Simulation summary

bare AlN (10-10) substrate, F atom (in F3Si; bonded to Si, and to Al of the surface) of reacted SiF4 (split into F3Si (on Al and N) and F (on Al)), coverage 1.08 × 10¹⁴ cm⁻²; r²SCAN ΔSCF on r²SCAN+rVV10 geometries (remark: its lab check passed, but had no case like this; other products may be lower); fluorine 1s ionisation energy referred to the adsorbate-free surface's vacuum level after calibration against a single measured line 692.97 eV
Zn substituting for one Co atom at a depth of 0.1 Å in Co/Si-terminated CoSi(100); rev-vdW-DF2 (remark: this method missed its lab check on pure metals; the clean slab may be magnetic); E_sub (Zn from Zn(s), Co to FM Co(s)) 0.47 eV